Calculated properties

## Sn2LaBi3Pb2O12 (space group R3)
PBEsol results
remark: doubtful: the cell and its end members may not have kept one structure
energy of mixing from SnBi2PbO6 and SnLa2PbO6 in the R3 structure: -12.25 meV/atom